Computed values

formula	symmetry	system	theory	result
tetragonal cadmium indium selenide	I$\bar{4}$2m	neutral missing selenium atom	r2SCAN meta-GGA	ΔM$_{tot}$ per vacancy 0.00 Bohr magnetons
cubic Pb$_{31}$SnSe$_{32}$	Pm$\bar{3}$m	-	r²SCAN+rVV10	shear modulus μ 31 GPa; E 77 GPa